Calculated properties

Li2MgSi (lithium magnesium silicide) (F-43m)
functional: r²SCAN
atomic volume: 16.1 Å3/atom

Y2Cu2In intermetallic (P4/mbm), element: H
functional: r²SCAN
calculated electronic band gap with the voids filled by H atoms: 0.00 eV